Comparing methods with experiment: density

MoNiP (P-62m)
- calculated, DFT (PBE): 8.31 g/cm³
- calculated, DFT (PBEsol): 8.052 g/cm³
- calculated, DFT (r2SCAN): 8.47 g/cm³
- expt.: 8.26 g/cm³ (ordered Fe2P (C22) type, measured density)

hexagonal Cu3P
- calculated, DFT (r2SCAN): 7.49 g/cm³
- calculated, r²SCAN+rVV10: 7.58 g/cm³
- expt.: 7.15 g/cm³
- expt.: 7.147 g/cm³

ErSi2 (P6/mmm)
- calculated, DFT (PBEsol): 6.953 g/cm³
- calculated, DFT (r2SCAN): 6.69 g/cm³
- expt.: 7.257 g/cm³ (X-ray)
- expt.: 7.31 g/cm³ (X-ray density)

Cu2HgGeTe4 (I-42m)
- calculated, HSE06+D3: 6.92 g/cm³
- expt.: 6.783 g/cm³ (stannite, 300 K, X-ray)